DFT results

We ran DFT-HSE06 on CaTi4O8 (R-3m, rhombohedral) and found that its N(E) within ~0.4 eV of E_F is 0.273 states/eV per atom.
When Mg8Au2Cu4AlGa (P2/m, monoclinic) is calculated with DFT-PBEsol, the theoretical density is 5.918 g/cm3, the nearest-neighbor distance averaged over all atoms is 2.727 Å, the mean separation ⟨d⟩ between gallium and its 8 closest neighbors is 2.788 Å and the mean separation ⟨d⟩ between aluminum and its 8 closest neighbors is 2.826 Å.